DFT results

HSE12 gives WMo2C3 (Cm) a volume per atom of 10.1 Å3/atom. PET-OMat-S+D3(BJ) (machine-learned potential) gives Cd2Sn2PAs3 (C2) a compression modulus of 53 GPa. r2SCAN predicts that rhombohedral AlGaSb2 (R3m) ((0001) biaxial strain, ε = -1.2%) has a strain perpendicular to the (0001) plane of 0.604 %. WC predicts that monoclinic CdSSeTeZn2 (Cm) (remark: doubtful: it includes the strain energy of another functional's geometry) has an E_f of -0.55 eV per atom. PBEsol predicts that La3MnSb (P4mm) has a computed Eg of 0.00 eV. r2SCAN gives trigonal HgTe2Zn (P3m1) (remark: without LO-TO splitting) a highest phonon wavenumber at q = 0 (without LO–TO splitting) of 181 cm-1. r2SCAN predicts that orthorhombic Se2TeZn3 (Imm2) ((001) biaxial strain, ε = -1.5%) has a lowest ω_opt(Γ) (< 0 if imaginary) of 59.21 cm-1, a one-third of the trace of the high-frequency dielectric tensor of 6.938 and a directionally averaged long-wavelength refractive index of 2.634. PBEsol gives Ga4BSb5 (I-4) a compression modulus of 59 GPa. PBEsol gives YTlSTe (R3m) (remark: doubtful: two programs disagree under PBEsol) a lattice thermal conductivity κL along c at 300 K of 0.751 W m⁻¹ K⁻¹. LDA gives LiNbO3-type O3PbZn a computed Eg of 0.00 eV. optPBE-vdW gives ZrNb2ReS8 (P3m1) (remark: doubtful) a volume per atom of 20.6 Å3/atom. r2SCAN gives orthorhombic MoO8Ta2 (Cmm2) (remark: without LO-TO splitting) a highest phonon wavenumber at q = 0 (without LO–TO splitting) of 969 cm-1. r2SCAN gives monoclinic LaO8ScTa2 (C2) ((100) biaxial strain, ε = -2%) (remark: without LO-TO splitting) a highest phonon wavenumber at q = 0 (without LO–TO splitting) of 821 cm-1. LDA predicts that AlGeO3 (P-31m) (at 2.5 GPa) has a computed direct band gap of 3.530 eV. r2SCAN predicts that tetragonal AuRu2Y3 (P4/mmm) (under uniaxial strain of +3% in the [100] direction, other dimensions fixed) (remark: without LO-TO splitting) has a highest phonon wavenumber at q = 0 (without LO–TO splitting) of 207 cm-1. PBEsol predicts that rhombohedral AuCa2IO2 (R-3m) has a CBM effective mass of 0.54 m_e. PBEsol gives monoclinic BrHNa2O (P21/m) an ε(0) of 7.4. r2SCAN0 predicts that orthorhombic Al3AsInP2Sb (Amm2) has a computed Eg of 1.42 eV. HSE06 gives orthorhombic CrNb5 (Cmmm) an E_f of 0.23 eV per atom. PBEsol predicts that rhombohedral AlGa3P2Sb2 (R3m) has a C44 of 32.03 GPa, a polycrystalline Poisson's ratio ν (Hill average) of 0.263, an empirical-model Hv of 5.348 GPa, an aggregate compressional wave velocity VP of 4.886 km/s, a vt (polycrystal) of 2.769 km/s and a Debye temperature from elastic constants of 316.3 K. r2SCAN gives TiAl3-type Pd3V a density of states N(E) averaged over approximately EF ± 0.2 eV of 0.812 states/eV per atom, a ⟨vF⟩ of 3.342 10⁵ m/s, a spin polarization near EF of 42.40 % and a largest on-site spin moment of 1.472 μB. mBJ predicts that cubic Hf3O8Si (P-43m) (constrained to the Hf3GeO8 lattice) has a computed direct band gap of 5.996 eV. LDA gives monoclinic CoFeNi3 (Cm) a computed Eg of 0.00 eV. HSE06 gives ScGa5N6 (P3m1) a computed direct band gap of 3.306 eV and a hole effective mass mh* harmonically averaged over directions of 0.731 m_e. OFR2 gives Li2SnGeS4 (I-42m) a hole effective mass mh* harmonically averaged over directions of 1.044 m_e. BEEF-vdW gives trigonal S9Sn4TeZr (P3m1) a computed Eg of 0.00 eV. r2SCAN gives orthorhombic mercury(II) fluoride (HgF2) (Pnma) (under uniaxial strain of +3% in the [100] direction, other dimensions fixed) (remark: without LO-TO splitting) a highest phonon wavenumber at q = 0 (without LO–TO splitting) of 373 cm-1. HSE06 predicts that orthorhombic AsGa2In3P4 (Imm2) ((001) biaxial strain, ε = -1%) has a lattice constant a of 4.023 angstrom, a b-axis length of 4.032 angstrom, a c of 29.29 angstrom, a mass per unit volume of 4.773 g/cm3, an average distance from each atom to its closest neighbor of 2.458 angstrom and a distance from indium to the closest atom in its first coordination shell of 2.528 angstrom. MACE-MPA-0+D3(BJ) (machine-learned potential) gives monoclinic HfS4Se2Zr2 (Cm) an E_f of -1.56 eV per atom. r2SCAN gives hexagonal Mg3Zr (P-6m2) a bulk resistivity at room temperature of 23.1 μΩ·cm. HISS gives ZrNi5 (Cmmm) (+1.6% uniaxial strain along [010]) a volume per atom of 11.9 Å3/atom. v2-sregTM predicts that ScIrCu6 (Fm-3m) has a density of states N(E) averaged over approximately EF ± 0.2 eV of 0.472 states/eV per atom.